First-principles data

With derived from AMSET without the carriers' screening of phonons (r2SCAN's bands fitted to HSE06's, with spin-orbit coupling), and from the phonons' Boltzmann equation (r2SCAN), we obtain for HgP₂ in #33 (temperature: 300) a peak p-type ZT at 600 K with the lattice thermal conductivity scaled from 300 K of 0.92.
With DFT (r2SCAN), we obtain for the (231) Cu₄Ge surface in #87 a surface energy σ of 1.22 J m-2.
With DFT (r2SCAN), we obtain for Ag2CdGeO4 in I-4 a photon-energy span of the hyperbolic band of 0.00 eV, a C* of 1, a CIELAB L* of 48, a color coordinate a* of 0.00, a b* component in CIE L*a*b* color space of -1 and a flat-surface solar absorptance of 83 %.
With DFT (r2SCAN), we obtain for Ba(O₂)₃ in #15 a largest site-resolved magnetic moment of 0.47 μ_B, a saturation magnetic polarisation J_s of 0.41 T and an energy of the lowest non-ferromagnetic order relative to the ferromagnetic state of 2 meV per magnetic atom.
With r2SCAN+rVV10, we obtain for HfGeTe in P4/nmm an isolated-layer ionization energy IE (work function if metallic) of 4.72 eV, a vacuum level difference across the freestanding monolayer of 0.00 eV, a theoretical band gap increase from bulk to freestanding monolayer of 0.00 eV, an areal magnetization of an isolated monolayer of 0 μB per nm² and an E_exf of 27.2 meV/Å².
Calculations on VOs₇ in #187 with DFT (r2SCAN) yield a ΔE_f of -0.01 eV atom⁻¹.
Calculations on Ti₃Nb₃Ga₂ in #155 (spin-orbit: if heavy) with DFT (r2SCAN) yield an Allen-Dynes logarithmic average frequency ω_ln (r2SCAN, any SOC correction included) of 13.9 meV, a London magnetic penetration depth of the defect-free crystal (r2SCAN plus any SOC correction) of 92 nm, a clean-limit coherence length (r2SCAN, with any SOC correction) of 4 nm, a spread of the SC gap Δ(k) over the FS (r2SCAN, incl. any SOC correction) of 42 %, a product λ⟨ω²⟩ of EPC constant and mean square phonon frequency in r2SCAN, with any SOC correction of 459 meV² and a defect-free depairing current density j_dp of 271 MA/cm².
With DFT (r2SCAN), we obtain for Zn₂BiSb₃ in #14 a ρ of 6.11 g/cm3 and a cohesive energy of the solid of 2.18 eV atom⁻¹.
Calculations on the (112) Li₂GaAlSi₂ surface in #115 with DFT (r2SCAN) yield a surface energy σ of 0.89 J m-2.
With r2SCAN+rVV10, we obtain for Bi₂Sb₂Te₃ in #166 a theoretical E_gap of 0.00 eV.
With DFT (PBEsol), we obtain for MgSi₁₀C₁₀ in #160 a theoretical E_gap of 0.93 eV.
With r2SCAN+U, we obtain for FeCrO₃ in #155 a K_0 of 225 GPa.
Calculations on SrMgZnP₂ in #156 with r2SCAN+rVV10 yield a magnetic moment per atom of 0.00 Bohr magnetons per atom.
With DFT (r2SCAN), we obtain for Fe₄Ga₁₁Ge in #10 a ρ of 7.08 g/cm3, an energy above the convex hull of competing phases of 28 meV per atom, a cohesive energy of the solid of 3.43 eV atom⁻¹ and an electronic density of states at the Fermi level N(E_F) of 0.15 per eV per atom.
With DFT (r2SCAN), we obtain for the (021) surface of Li3MgGeP3 in C2221 a surface energy σ of 0.64 J m-2.
With r2SCAN+rVV10, we obtain for CsAlTe₂ in #15 a volume of 39.1 Å^3/atom.